1. Mn<sub>6</sub>IrCo [P-6m2], neutral Co-on-Mn antisite defect (site 2 of 2), 24-atom supercell, referenced to the pure elements: DFT (PBEsol) formation energy E<sub>f</sub> 0.03 eV
2. ordered CoGe<sub>0.5</sub>Si<sub>0.5</sub> [R3], neutral Ge-site vacancy (site 2 of 2), 32-atom supercell, referenced to the pure elements: DFT-LDA (remark: doubtful: it includes the strain energy of another functional's geometry) formation energy E<sub>f</sub> 2.03 eV